Computed values

When a surface Ru atom (bonded to 9 Ru, and to Ta of the adsorbate; level with the adsorbate-free surface's top heavy atom) beside intact adsorbed Ta(NtBu)(NEt2)3 on clean Ru(0001) (coverage = 0.63/nm2) is calculated with PBEsol ΔSCF on r2SCAN+rVV10 geometries (remark: its lab check passed, but had no case like this), the core-level Ru 3d5/2 binding energy (from the Fermi level, calibrated to one measured line) is 279.61 eV and the core-level Ru 3d5/2 binding-energy shift (relative to the substrate's own line) is -0.39 eV.